Computed values

Within r2SCAN meta-GGA, Sb-site Ge (site 4 of 6) in Al₃GaIn₂Sb₆ in #6 (on 1 of 24 sublattice sites) (remark: doubtful) is found to have a substitution energy of 0.87 eV.

A neutral Sn-on-Ca antisite (site 1 of 4) in Ca7Sn2GeN2 in Cmmm (24-atom cell, from the pure elements) was studied in HSE06 hybrid DFT (remark: doubtful: it includes the strain energy of another functional's geometry), where its formation energy equals 1.77 eV.